formula; symmetry; method; result
La₂Ni₆ZnGe; C2/m; DFT-r2SCAN; "width of hyperbolic range 0.00 eV; mean interband ε2 from 800 to 2500 nm 47"
YMnSi2; P21/m; DFT-r2SCAN; "states at the Fermi level per eV per atom of its element (Y 4d) 0.48; states at the Fermi level per eV per atom of its element (Mn 3d) 0.68; states at the Fermi level per eV per atom of its element (Si 3p) 0.14"
Rb3CeBi2S6; C2/m; r²SCAN+rVV10; "other spins edge below the valence band top 1.66 eV; other spins edge above the conduction band bottom 0.01 eV"
Ta₂Ga₃Al₄; C2/m; DFT-r2SCAN; states at the Fermi level 0.33 per eV per atom
U₂As; P2₁/m; DFT-r2SCAN; "electrons per atom (filled shells, U 6d) 2.6; electrons per atom (filled shells, U 5f) 3.1; band centre from the Fermi level (filled shells, U 5f) -0.87 eV; electrons per atom (filled shells, As 4s) 1.3; band centre from the Fermi level (filled shells, As 4s) -11.19 eV; electrons per atom (filled shells, As 4p) 3.2"
RbScF₄; Cmcm; DFT-r2SCAN; "electron density of states mass 7.0 m_e; effective density of conduction states at 300 K 4.6e+20 per cm³; distance to the next conduction band 0.00 eV; hole mass 5.2 m_e; hole density of states mass 5.7 m_e; effective density of valence states at 300 K 3.4e+20 per cm³"
Sm₄Si₂O₇S₃; I4₁/amd; DFT-r2SCAN; "field gradient Vzz (Si) -2.63 ×10²¹ V/m²; field gradient's asymmetry (Si) 0.97"
Ca₂Ni₁₅Zn₂; R-3m; DFT-r2SCAN; "field gradient Vzz (Ca) 1.98 ×10²¹ V/m²; field gradient's asymmetry (Ca) 0.00; quadrupole coupling size (Ca) 1.95 MHz; highest NQR line (Ca) 0.419 MHz; field gradient Vzz (Zn) 4.40 ×10²¹ V/m²; field gradient's asymmetry (Zn) 0.00"